Calculated properties

Within PBEsol ΔSCF on r²SCAN geometries, Ni on the Ti site in tetragonal strontium titanate (space group I4/mcm) (charge 0, atom: Sr with 12 O at 2.68 to 2.87 Å and 1 Ni at 3.33 Å, 3.3 Å from the defect) (remark: such values missed their lab check, which had only other elements) is found to have a core-level Sr 3d binding-energy shift (relative to the perfect crystal) of -0.08 eV.